When an Ag atom occupying a C lattice site in 3C-silicon carbide (defects of charge +3 at 1 × 10²⁰ cm⁻³, no scattering by free electrons or holes) is calculated with r2SCAN + T-matrix and Boltzmann transport (remark: this method missed its lab check on dopants that give free carriers; the defect's scattering is probably a little low), the κ_lat(200 K) is 229 W m-1 K-1, the κ_lat(400 K) is 155 W m-1 K-1 and the κ_lat(600 K) is 116 W m-1 K-1.